First-principles data

hydroxylated bixbyite Y2O3(111), with 3.1 bridging OH per nm², surface Y atom (bonded to 5 O, and to O of the adsorbate; 1.3 Å below the adsorbate-free surface's top heavy atom; one of 2 alike) beside the adsorbed product of the step O-H* + MoO2Cl2 → O-MoO2Cl* + HCl, coverage 0.52 per nm² by r²SCAN on r²SCAN+rVV10 geometries (remark: the product may have lower forms) => Y Bader charge (ground state) 2.22 e, Bader charge of Y with the core hole (hole charge included) 2.55 e
bixbyite In2O3 (space group Ia-3, cubic), nitrogen substituting for oxygen, charge state +2, C1 symmetry by PBEsol at r²SCAN's lattice => d(N–O) at the defect 1.396 Å
gas-phase dissociation W(O)Me → WMe + O by CCSD(T)//ωB97X-D3(BJ) (remark: not checked against measurements) => bond dissociation energy D_0 7.34 eV
single interstitial Ru atom in a-TaC, relaxation started from the biggest holes in the network, averaged over sites by PBEsol on r²SCAN geometries (remark: not checked against measurements; a learned potential made the glass; the glass settled further at some sites) => E_sol vs. bulk Ru -0.52 eV
clean TiN(100) surface, ZrCl4 adsorbed, A = 1.16 nm², P = 10 Pa by transition-state theory on rev-vdW-DF2//r²SCAN+rVV10 (remark: not checked against measurements) => log10 θ_mol,eq (fractional, non-reactive) at 250 °C 0.0
homogeneous gas reaction in which AlF3 and SiH2Cl2 swap ligands to yield AlClF2 and SiH2ClF by PBE0-D3(BJ)//ωB97X-D3(BJ) (remark: not checked against measurements; the saddle lies below the separated products) => enthalpy of activation at 298 K (singlet pathway, from separated reactants) -19.4 kJ mol⁻¹
non-crystalline Al2O3 with 7.2 surface OH groups per square nanometer, reaction [C2H5O]* + MoCl5 → Cl* + [C2H5O]MoCl4 at a full inhibitor layer of ethanol (bound by EtOH + OH* → C2H5O* + H2O; 5.4 per nm²), A = 1.11 nm², P = 10 Pa by transition-state theory on r²SCAN+rVV10 (remark: not checked against measurements; in the adsorbed product the ligand only bridges to the surface; one patch of a glass that a learned potential made; the slab has a lower form; with estimated vibrations) => Arrhenius activation energy of the gaseous product's desorption step, 400 °C 1.21 eV, log10(A_des / s⁻¹) for the gaseous product at 400 °C 20.9, log10 of the desorption rate constant of the gaseous product in s⁻¹ at 400 °C 11.8
C at the Σ3 (111)[1-10] symmetric tilt grain boundary (coherent twin) in fcc Cu, interstitial, 1.51 solute atoms per nm² by PBEsol + Landauer transport (remark: the same calculation in r2SCAN missed its lab check on pure metals' clean boundaries; the solute hardly binds there; the solute's site lies off the boundary plane) => increase in resistance-area product over the clean boundary 0.19 fΩ m², areal resistance 0.219 fΩ m², average electron reflection coefficient 19.6 %, Landauer conductance divided by cross-sectional area 0.8963 ×10¹⁵ S/m²
amorphous In-Ga oxide (In:Ga = 1:2), Ga atom (bonded to 4 O; 3.71 Å from the defect) at an O vacancy holding one H (charge +1; as H on metal; the missing O was bonded to 4 In; nearest metals In at 2.1 Å, In at 2.2 Å, In at 2.3 Å, Ga at 3.3 Å and In at 3.6 Å) by LAK on r²SCAN geometries (remark: such values missed their lab check; a learned potential made the glass) => ⁷¹Ga C_Q 21.7 MHz
amorphous indium gallium oxide with an atomic In:Ga ratio of 2:1, nearest metal to an H on metal at an O vacancy holding one H (charge +1) by r²SCAN ΔSCF (remark: not checked against measurements; a learned potential made the glass; some sites include a lasting rearrangement of the glass) => 1σ scatter in ΔEB(In 3d) over 4 sites where the atom is In 0.30 eV
Cu on the Al site at the (101)[010] symmetric tilt grain boundary in θ-CuAl2, most stable site, 1 antisite per 0.92 nm² by r²SCAN (remark: a lower structure of the clean boundary exists) => distance from the Cu antisite atom to the nearest other Cu atom 2.48 Å, Cu antisite to nearest Al separation 2.48 Å, AIM charge of the Cu antisite -1.37 e, Voronoi polyhedron volume, Cu antisite 13.4 Å3
r-TiO2 (rutile phase), (101) film at -3% biaxial strain, space group P21/c, the ideal rutile cell's axes by DFT-LDA (remark: the same calculation in r2SCAN+rVV10 missed its lab check; r2SCAN+rVV10 missed a lab check of how strain shifts anatase's soft mode; undoped rutile TiO2 comes out much too soft) => frequency of the soft mode polarized along a 125 cm^-1, soft phonon frequency for polarization along b 93 cm^-1, c-axis soft-mode frequency 125 cm^-1, soft-mode fraction of the ionic dielectric constant along a 0.85, relative contribution of the soft mode to the lattice dielectric constant along b 0.20, soft-mode fraction of the ionic dielectric constant along c 0.43